DFT results

Compound & Symmetry & System & Method & Result \\
\hline
ScMnGe & P4/nmm & (001) surface, 13.4 Å film & GGA-PBEsol & density of states within about 0.2 eV of the Fermi energy 0.543 states/eV per atom; degree of spin polarisation around E$_F$ -33.68 %; largest single-site spin moment (m$_{max}$) 2.070 μB \\
Sc4SiTe3 & I4/mmm & (100) surface, 14.2 Å film & GAM & density of states within about 0.2 eV of the Fermi energy 0.594 states/eV per atom \\